DFT results

r2SCAN+rVV10//rev-vdW-DF2 predicts that the reaction Ru(acac)* → Ru(CH3C(O)CHC(CH2)O)* + H* on Ru(10-11) (acac: acetylacetonate) (remark: this method puts whole depositions too far uphill; close to its periodic image, so may depend on the cell's size) has a ΔE$_{rxn}$ (species adsorbed separately) of -0.67 eV.